DFT results

We ran r2SCAN+rVV10 on hexagonal Hf3C2As (P63/mmc) and found that its calculated energy band gap is 0.00 eV. When monoclinic Ca3Mo2O7 (Cc) is calculated with an independent-particle absorption spectrum (r2SCAN+U), the theoretical maximum solar cell efficiency for a film 100 nm thick is 15.4 %.